Computed values

compound  case  method  remark  result
bare m-HfO2(001) surface  N atom (bonded to 2 C and Hf, and to Hf of the surface; N-C 1.47 to 1.48 Å, N-Hf 2.52 Å, N-surface Hf 2.18 Å) of intact adsorbed HfCp(NMe2)3, adsorbed at a surface density of 0.95 × 10¹⁴ per cm²  r²SCAN on r²SCAN+rVV10 geometries  the surface is metastable, as it has a lower form; partly dissociated, with a bond stretched by over 18%; a bond of the surface opens  net Bader charge of the nitrogen atom in the ground state -1.27 e; QTAIM charge of N in the presence of the core hole, including the hole's charge -1.20 e; adsorbate's uptake of Bader electrons in response to core ionisation (overstates the charge transfer) 0.23
bare Co(0001)  N atom (bonded to H and 2 C, and to Co of the surface) of intact adsorbed HNMe2, coverage 1.19 per nm²  r²SCAN on r²SCAN+rVV10 geometries  -  net Bader charge of the nitrogen atom in the ground state -1.14 e; QTAIM charge of N in the presence of the core hole, including the hole's charge -1.21 e; adsorbate's uptake of Bader electrons in response to core ionisation (overstates the charge transfer) 0.40
am-SiO2 with a surface OH concentration of 4.1 per nm²  N atom (in C2H6NSb; bonded to 2 C and Sb) of the adsorbed product of the step O-H* + O-Sb(NMe2)2* → (O)2Sb(NMe2)* + HNMe2 (earlier: Sb(NMe2)3 binds at O-H and loses NMe2 as HNMe2), adsorbed at a surface density of 0.69 × 10¹⁴ per cm²  r²SCAN on r²SCAN+rVV10 geometries  one small patch, and a learned potential made the glass; the surface is metastable, as it has a lower form; the product may have lower forms; less sure, as electrons probably drifted into a level that the hole pulls down  QTAIM charge of N in the presence of the core hole, including the hole's charge -1.20 e; adsorbate's uptake of Bader electrons in response to core ionisation (overstates the charge transfer) 0.18
bare m-ZrO2(-111) surface  N atom (bonded to N and O) of intact adsorbed N2O, adsorbed at a surface density of 0.75 × 10¹⁴ per cm²  r²SCAN on r²SCAN+rVV10 geometries  -  net Bader charge of the nitrogen atom in the ground state -0.06 e